Cu2In2HfSnO8 [Imm2] / DFT (r2SCAN) (remark: doubtful: the cell and its end members may not have kept one structure) / energy of mixing from CuInSnO4 and CuInHfO4 in the Imma structure 56.30 meV/atom